DFT results

compound & symmetry & functional & remark & enthalpy of mixing ΔH_mix from the P4/mmm end members Ti4NiZn and V4NiZn [meV atom⁻¹] \\
\hline
Ni1 Ti1 V3 Zn1 & I4/mmm & PBEsol & doubtful: the cell and its end members may not have kept one structure & 49.02 \\